First-principles data

With r²SCAN, we obtain for an O vacancy with added 2 F near the interface of amorphous Al2O3 on amorphous InGaZnO4 (0.7 Å into the amorphous InGaZnO4 from interface 2) (remark: one site in one model; a metastable level in HSE06; involves a charge at which the stack's own anions bond to each other; the same calculation in HSE06 missed its lab check) a transition level above valence band of amorphous InGaZnO4 (+2/+1) of 0.28 eV.
Calculations on O vacancy near the amorphous SiO₂/amorphous InGaZnO₄ interface (1.5 angstroms inside the SiO₂ (amorphous) from interface 2) with HSE06 (remark: one site in one model; one charge is only metastable; includes a wider rearrangement of the stack; the carrier is trapped on other atoms nearby; an unsure charge correction; this method missed its lab check) yield a transition level above valence band of amorphous InGaZnO4 (+2/0) of 4.08 eV.
With TASK, we obtain for near-interface W_Ga plus H in an a-HfO₂/a-InGaZnO₄ stack (1.4 angstroms inside the InGaZnO₄ (amorphous) from interface 1) (remark: one site in one model; the glass itself may hold the carrier; includes a wider rearrangement of the stack; an unsure charge correction; not checked against measurements) a transition level above valence band of amorphous InGaZnO4 (+4/+2) of 2.47 eV.